Simulation summary

Within r2SCAN+rVV10, Cs2GeH4 [P21/m, #11] is found to have an average Bader volume per Cs atom of 42.8 Å^3, an average Bader volume per Ge atom of 32.4 Å^3 and an average Bader volume per H atom of 14.7 Å^3. Ca2Pd5Ga2Al [P4/mbm, #127] was studied in r2SCAN, where its average Bader volume per Ca atom equals 13.1 Å^3, its average Bader volume per Pd atom equals 22.3 Å^3, its average Bader volume per Ga atom equals 13.9 Å^3 and its average Bader volume per Al atom equals 8.9 Å^3. Within r2SCAN, TiMnIrZn [F-43m, #216] is found to have an average Bader volume per Ti atom of 9.7 Å^3, an average Bader volume per Mn atom of 12.5 Å^3, an average Bader volume per Ir atom of 23.0 Å^3 and an average Bader volume per Zn atom of 12.3 Å^3. Zn2In3Ga4 [P-1, #2] was studied in r2SCAN, where its average Bader volume per Zn atom equals 17.4 Å^3, its average Bader volume per In atom equals 26.1 Å^3 and its average Bader volume per Ga atom equals 20.0 Å^3. ErZn12 [I4/mmm, #139] was studied in r2SCAN, where its average Bader volume per Er atom equals 16.6 Å^3 and its average Bader volume per Zn atom equals 14.8 Å^3. Sc2NiPdBi2 [Pm, #6] was studied in r2SCAN, where its average Bader volume per Sc atom equals 12.1 Å^3, its average Bader volume per Ni atom equals 18.1 Å^3, its average Bader volume per Pd atom equals 23.4 Å^3 and its average Bader volume per Bi atom equals 31.1 Å^3. Fr4US5 [I4, #79] was studied in r2SCAN+rVV10, where its average Bader volume per Fr atom equals 43.1 Å^3, its average Bader volume per U atom equals 20.1 Å^3 and its average Bader volume per S atom equals 36.0 Å^3. Pt9Zn2Sb [P4/mmm, #123] was studied in r2SCAN, where its average Bader volume per Pt atom equals 16.7 Å^3, its average Bader volume per Zn atom equals 9.8 Å^3 and its average Bader volume per Sb atom equals 14.8 Å^3. Within r2SCAN, Mg2MoNi9 [R3m, #160] is found to have an average Bader volume per Mg atom of 4.8 Å^3, an average Bader volume per Mo atom of 13.3 Å^3 and an average Bader volume per Ni atom of 13.0 Å^3. Within r2SCAN+rVV10, KNaGe2Br6 [C2/c] is found to have an average Bader volume per K atom of 22.1 Å^3, an average Bader volume per Na atom of 11.1 Å^3, an average Bader volume per Ge atom of 21.5 Å^3 and an average Bader volume per Br atom of 38.3 Å^3. GeSiAsP [P3m1, #156] was studied in r2SCAN+rVV10, where its average Bader volume per Ge atom equals 19.1 Å^3, its average Bader volume per Si atom equals 12.5 Å^3, its average Bader volume per As atom equals 27.5 Å^3 and its average Bader volume per P atom equals 30.5 Å^3. ScZr4P5 [I4/mmm, #139] was studied in r2SCAN, where its average Bader volume per Sc atom equals 10.5 Å^3, its average Bader volume per Zr atom equals 13.5 Å^3 and its average Bader volume per P atom equals 24.1 Å^3. Y3Ru2 [P63/m] was studied in r2SCAN, where its average Bader volume per Y atom equals 17.9 Å^3 and its average Bader volume per Ru atom equals 32.5 Å^3. Within r2SCAN+rVV10, Tb5C2Br9 [P21/c] is found to have an average Bader volume per Tb atom of 16.6 Å^3, an average Bader volume per C atom of 14.9 Å^3 and an average Bader volume per Br atom of 37.4 Å^3. Within r2SCAN+rVV10, Na5NbS4Cl2 [Amm2] is found to have an average Bader volume per Na atom of 9.9 Å^3, an average Bader volume per Nb atom of 14.4 Å^3, an average Bader volume per S atom of 39.1 Å^3 and an average Bader volume per Cl atom of 37.2 Å^3. Within r2SCAN, Zr4AlGe [P4/mcc, #124] is found to have an average Bader volume per Zr atom of 19.4 Å^3, an average Bader volume per Al atom of 22.5 Å^3 and an average Bader volume per Ge atom of 22.8 Å^3. TlYBr4 [C2/m, #12] was studied in r2SCAN+rVV10, where its average Bader volume per Tl atom equals 33.1 Å^3, its average Bader volume per Y atom equals 14.8 Å^3 and its average Bader volume per Br atom equals 38.7 Å^3. Within r2SCAN+rVV10, KLiPb2Br6 [R3, #146] is found to have an average Bader volume per K atom of 21.1 Å^3, an average Bader volume per Li atom of 4.2 Å^3, an average Bader volume per Pb atom of 25.9 Å^3 and an average Bader volume per Br atom of 41.6 Å^3. Within r2SCAN, AcAlIO6 [P312, #149] is found to have an average Bader volume per Al atom of 3.2 Å^3, an average Bader volume per Ac atom of 22.7 Å^3, an average Bader volume per I atom of 11.0 Å^3 and an average Bader volume per O atom of 14.9 Å^3. Within r2SCAN, BaSr5Au6 [Cmmm, #65] is found to have an average Bader volume per Ba atom of 26.3 Å^3, an average Bader volume per Sr atom of 19.6 Å^3 and an average Bader volume per Au atom of 35.8 Å^3. NiRhIr2 [I-4m2, #119] was studied in r2SCAN, where its average Bader volume per Ni atom equals 9.7 Å^3, its average Bader volume per Rh atom equals 13.2 Å^3 and its average Bader volume per Ir atom equals 15.1 Å^3. Within r2SCAN, Sc3WFe8 [R3m, #160] is found to have an average Bader volume per Sc atom of 10.6 Å^3, an average Bader volume per W atom of 19.9 Å^3 and an average Bader volume per Fe atom of 14.6 Å^3. Within r2SCAN, Sr4RhGa3 [Pmm2, #25] is found to have an average Bader volume per Sr atom of 23.2 Å^3, an average Bader volume per Rh atom of 37.8 Å^3 and an average Bader volume per Ga atom of 36.1 Å^3. Within r2SCAN, Pd4Cu2B [C2/m, #12] is found to have an average Bader volume per Pd atom of 15.5 Å^3, an average Bader volume per Cu atom of 12.4 Å^3 and an average Bader volume per B atom of 5.6 Å^3. Within r2SCAN, Co3Ni12Ga [P4/mmm, #123] is found to have an average Bader volume per Co atom of 10.3 Å^3, an average Bader volume per Ni atom of 10.8 Å^3 and an average Bader volume per Ga atom of 10.9 Å^3. RbAlF4 [Pmmn, #59] was studied in r2SCAN, where its average Bader volume per Rb atom equals 23.7 Å^3, its average Bader volume per Al atom equals 3.0 Å^3 and its average Bader volume per F atom equals 13.8 Å^3. Within r2SCAN, Ni3Te4Se2 [C2/m, #12] is found to have an average Bader volume per Ni atom of 12.1 Å^3, an average Bader volume per Te atom of 26.6 Å^3 and an average Bader volume per Se atom of 23.7 Å^3. Am2MoN4 [Fddd, #70] was studied in r2SCAN, where its average Bader volume per Am atom equals 18.8 Å^3, its average Bader volume per Mo atom equals 11.8 Å^3 and its average Bader volume per N atom equals 14.6 Å^3. RbKGa3 [I4/mmm, #139] was studied in r2SCAN, where its average Bader volume per Rb atom equals 28.8 Å^3, its average Bader volume per K atom equals 24.1 Å^3 and its average Bader volume per Ga atom equals 29.8 Å^3. Within r2SCAN, CaPt3AuB [P6/mmm, #191] is found to have an average Bader volume per Ca atom of 13.4 Å^3, an average Bader volume per Pt atom of 19.8 Å^3, an average Bader volume per Au atom of 21.0 Å^3 and an average Bader volume per B atom of 6.0 Å^3. PbBi6S10 [R-3m, #166] was studied in r2SCAN+rVV10, where its average Bader volume per Pb atom equals 23.7 Å^3, its average Bader volume per Bi atom equals 22.4 Å^3 and its average Bader volume per S atom equals 28.6 Å^3. MoNi3Pd3 [P63/m, #176] was studied in r2SCAN, where its average Bader volume per Mo atom equals 13.3 Å^3, its average Bader volume per Ni atom equals 11.2 Å^3 and its average Bader volume per Pd atom equals 14.8 Å^3.